Simulation summary

transition-state theory on r²SCAN+rVV10 predicts that the reaction Si-H + H2 → Si-H + H2 of one molecule with one Si-H bond in amorphous hydrogenated silicon carbonitride (a-SiCN:H) containing 39 at.% hydrogen (Si36N22C28H54 model) (attack at Si bearing 1 H and 3 C, leaving H attached to 1 Si, at one 1.48 Å bond selected for a low-energy TS) (remark: not checked against measurements; the glass is a bond-switching model; other bonds change too; the highest of 2 saddles; rough, as the saddle's unstable mode wasn't resolved; no tunnelling or back reaction) has a lg A at 25 °C (prefactor A in s⁻¹, incl. ZPVE contribution) of 11.6, a log10 of the rate constant in s⁻¹ from the pre-reaction complex at 400 °C of -0.8, a common logarithm of the rate per bond in s⁻¹ at sorption equilibrium with 1 bar of gas at 400 °C of -7.4, a lg A at 400 °C (prefactor A in s⁻¹, incl. ZPVE contribution) of 11.2, a log10 of the rate constant in s⁻¹ from the pre-reaction complex at 900 °C of 4.2 and a common logarithm of the rate per bond in s⁻¹ at sorption equilibrium with 1 bar of gas at 900 °C of -1.5.
transition-state theory on r²SCAN+rVV10 predicts that the reaction Si-O + HBr → Si-Br + H-O of one molecule with one Si-O bond in OSG network (SiCOH) of composition Si27C18O45H54 with 1.5 silicon atoms per CH3 group (one bond selected for low E_TS, r = 1.63 Å, θ(Si–O–Si) = 140°, nearest neighbors of attacked Si: 3 O and 1 C, of leaving O: 2 Si) (remark: not checked against measurements; the glass is a bond-switching model; rough, as the saddle's unstable mode wasn't resolved; no tunnelling or back reaction) has a lg A at 900 °C (prefactor A in s⁻¹, incl. ZPVE contribution) of 11.2.